At the LAK on r2SCAN geometries level, a Zn atom (neighbours O at 1.92, 1.93 and 2.01 Å; H at 1.66 Å; nearest metal Zn at 2.93 Å; 1.66 Å from the defect) at interstitial H (charge -1; as H on metal; nearest metals Zn at 1.7 Å, Zn at 1.7 Å, Ga at 2.8 Å, Zn at 3.4 Å and Ga at 3.5 Å) in InGaZnO4 with an amorphous structure (remark: such values missed their lab check; a learned potential made the glass; usually not the lowest form at this charge; includes a lasting rearrangement of the glass) shows a ⁶⁷Zn NMR quadrupolar coupling parameter C_Q of 10.3 MHz and a ηQ of 0.69.